- an extra Ag atom in amorphous Si4O5N2, charge +1, Fermi level at mid-gap, mean over cells' lowest sites: PBEsol on r2SCAN geometries (remark: not checked against measurements; a learned potential made the glass) solution energy relative to bulk Ag 1.92 eV, insertion energy relative to an isolated Ag atom -1.17 eV
- Si-N bond-breaking reaction in wet etching of silicon nitride (modeled as a Si(NH2)(OH)2-NHSiH3 cluster) by aqueous OH⁻ with N(CH3)4⁺, associative route in 1 M pre-associated etchant with 3 extra explicit solvent waters, an alternative to the lowest-lying route located: ωB97M-V/SMD//B3LYP-D4 (remark: this method missed its lab check; ωB97M-V's Si-N barriers are far below those from measured etch rates) ΔG‡ at 25 °C (maximum rise in G from the reactants or any prior minimum) 62.6 kJ/mol
- hafnium silicate in I41/amd, fluorine–yttrium defect pair (F_O–Y_Hf), charge +1, spin 1/2, about Cs symmetry, nucleus: O with 1 Si at 1.61 Å, 1 Y at 2.20 Å and 1 Hf at 2.23 Å, 2.98 Å from the atom with the most spin, mean of 2 alike: r2SCAN on HSE06 geometries (remark: the sign means little, as η is near 1) oxygen-17 quadrupole coupling constant (QCC) -2.22 MHz
- amorphous In-Ga-Zn oxide (In:Ga:Zn = 3:2:1), O atom (neighbours Ga at 1.87 Å (which has 5 O), In at 2.22 Å (6 O), In at 2.24 Å (5 O), In at 2.28 Å (5 O); 2.54 Å from the defect) at interstitial H (charge -1; as H on metal; nearest metals In at 1.8 Å, Ga at 2.4 Å, Ga at 2.9 Å, In at 2.9 Å and Zn at 3.0 Å): r2SCAN ΔSCF (remark: not checked against measurements; a learned potential made the glass; usually not the lowest form at this charge; without the cell's charged background, about 0.2 eV higher per unit of positive charge) O 1s binding energy relative to the average for oxygen in the defect-free film 0.19 eV
- O vacancy with added 2 H near the interface of SiO2 on Si0.75Ge0.25(001) strained to Si, 0.3 angstroms inside the Si0.75Ge0.25 from interface 1: TASK (remark: one site in one model; a metastable level in HSE06; the same calculation in HSE06 missed its lab check) thermodynamic charge transition level ε(+2/+1) referenced to the Si0.75Ge0.25 valence band maximum 0.33 eV
- amorphous-phase Ga2O3, one N2 molecule: rev-vdW-DF2 on r2SCAN+rVV10 geometries (remark: not checked against measurements; a learned potential made the glass) insertion energy at the most favorable site (from the gas phase, negative when bound, median across 5 cells) 1.12 eV
- nickel monoaluminide in Pm-3m, randomly distributed Ta_Al substitutional defects, defect site fraction 6.1/100 overall, 12% on Al sites, spin-polarized with FM initial guess: LDA on PBEsol geometries electronic density of states at the Fermi energy, N(EF) 0.44 states/(eV atom)
- amorphous oxide of In and Zn in the atomic ratio 1:5, Zn atom (with a share of the trapped electrons; neighbours O at 1.93, 1.99 and 2.00 Å; nearest metal Zn at 2.43 Å; 2.31 Å from the defect) at interstitial H (charge -1; as a hydroxyl; nearest metals Zn at 2.0 Å, Zn at 2.3 Å, Zn at 2.5 Å, Zn at 2.5 Å and Zn at 2.8 Å): HSE06 ΔSCF on r2SCAN geometries (remark: not checked against measurements; a learned potential made the glass; it may ionize in a larger cell; metals trap two of the electrons, and in HSE06 such forms are almost never as stable as charge +1; without the cell's charged background, about 0.2 eV higher per unit of positive charge) Zn 2p binding energy relative to the average for zinc in the defect-free film -0.30 eV
- hydroxylated monoclinic ZrO2(001), with 7.5 bridging OH per nm², reaction O-H* + SiH3(NiPr2) → O-SiH3* + HNiPr2 (first ligand exchange), 1.07 nm² cell: RPBE//r2SCAN+rVV10 (remark: not checked against measurements; other bonds change too) E(pre-reaction complex) − E(surface) − E(gas-phase reactant) 0.89 eV, energy of reaction ΔEr (reactants and products both separated) -0.36 eV, ΔE (separated reactants → adsorbed products, before desorption) 0.20 eV, desorption energy of the gas-phase product -0.56 eV
- wurtzite GaN in P63mc, B on Ga's site next to Be on Ga's site, net spin 1 μB at charge 0 and 0 μB at charge -1: DFT-HSE06 (remark: the pair isn't bound at some charges; the carrier changes its orbital on the way; from an extrapolated curve; such barriers missed their lab check, and real ones can be far lower) non-radiative electron-capture barrier by Marcus theory, starting from charge state 0 0.29 eV, classical hole-capture energy barrier from the crossing of the configuration-coordinate curves, initial charge -1 0.02 eV, Marcus-theory energy barrier to hole capture, initial charge -1 0.01 eV
- the aqueous cleavage of the Si-O bond of Si(OH)3-OSi(NH2)3 (a cluster model of silicon oxynitride) by HF with H3O⁺, 3 further explicit waters, etchant at 1 mol/L, its parts already together, associative path: LC-ωPBE-D3(BJ)/SMD//B3LYP-D4 (remark: this method missed its lab check) ΔG‡ at 25 °C (maximum rise in G from the reactants or any prior minimum) 34.4 kJ/mol, decadic logarithm of the Eyring–Polanyi rate per bond in s⁻¹ at 25 °C with the pre-formed etchant complex at 1 mol dm⁻³ 6.8
- sulfur adatom on free-standing single-layer 1T-PtSe2: DFT-HSE06 (remark: such sites, shapes and spins missed their lab check) total magnetic moment (spin only) in charge state 0 0.0 μB, S–Se bond length to the nearest neighbor (q = 0) 2.14 angstrom, Bader charge of the S atom in charge state 0 -0.25 e, total magnetic moment (spin only) in charge state -1 1 μB, S–Se bond length to the nearest neighbor (q = -1) 2.13 angstrom, height of the S atom above the outermost atomic plane (q = -1) 1.90 angstrom
- Si dangling bond with two Si and one O back bonds near the Si(001)/Al2O3 interface, 0.6 Å into the Si from interface 2, the lower (001) face of Si against Al2O3, total charge 0, reaction: Si• + NH3 → Si-NH2 + H: DFT-HSE06 (remark: one path at one site in one model; the bonds that change differ from those named; the released atom ends up bonded, not free; not checked against measurements) backward barrier 1.03 eV
- amorphous 1:1:2 indium-gallium-zinc oxide, Zn atom (bonded to 4 O and 1 H; to 4 O without the defect; 1.97 Å from the defect) at an O vacancy holding two H (charge 0; as two H on metals; the missing O was bonded to 1 In, 1 Ga and 2 Zn; nearest metals In at 2.1 Å, Zn at 2.1 Å, Zn at 2.1 Å, Ga at 2.5 Å and Zn at 3.4 Å): DFT-r2SCAN (remark: such values missed their lab check; a learned potential made the glass) nuclear quadrupole coupling constant C_Q of ⁶⁷Zn -7.3 MHz, quadrupolar asymmetry parameter ηQ 0.51
- interfacial diffusion of Ge at the Cu(111)/TaN(0001) coincidence interface with N-terminated WC-type TaN, 4:3 supercell match, relative rotation 30°, with the strain (-0.6% and -0.6%) applied to TaN: DFT-PBEsol (remark: the same calculation in r2SCAN missed its lab check; an idealized interface) diffusion activation energy along [-101], including any defect formation 1.36 eV, diffusion activation energy along [1-21], including any defect formation 1.36 eV, activation energy in the easiest direction minus the bulk value -0.52 eV, Qgb − Qv + E_seg (minimum over directions, E_seg < 0 for segregation) -0.57 eV
- 4H-SiC(0001), with one OH on each top Si atom, ordered monolayer of the silanetriol C4H12O3Si (O-H* + R-Si(OH)3 → O-Si(OH)2R* + H2O, R = butyl), 3.49 molecules per nm², 2 per cell: BEEF-vdW on rev-vdW-DF2 geometries (remark: this kind of calculation missed its lab check; on the hexagonally stacked one of this polytype's two terraces; such changes were mostly too negative; the silanes aren't cross-linked; the uncoated slab has two close forms, which differ in work function) vacuum level shift ΔE_vac on coating, excluding band bending -0.09 eV